First-principles data

Formula & System & Theory & Remark & Result \\
\hline
Nb(CH3)3Cl2* → Nb(CH3)3Cl* + Cl* on I-precovered, Si-terminated NbSi2(10-12) (5.2 I/nm²) & 1.53 nm² surface supercell & optB88-vdW//rev-vdW-DF2 & the same calculation in rev-vdW-DF2 missed its lab check on clean surfaces' barriers; the surface itself rearranges; the layer rearranges into a higher form than its reference, and a lower one may exist & Ea from the adsorbed reactant 2.12 eV; ETS relative to the gas-phase reactant 1.30 eV \\
reaction Cu(P(CH3)3)(acac)* → Cu(P(CH3)3)* + acac* on Al-terminated θ-CuAl2(001) precovered with 15.9 Al per nm² & 1.83 nm² cell, acac: acetylacetonate & rev-vdW-DF2 & this method missed its lab check on clean surfaces' barriers; an adsorbed state may be short-lived; the saddle has no imaginary mode on a rigid slab & Ea from the adsorbed reactant 0.04 eV \\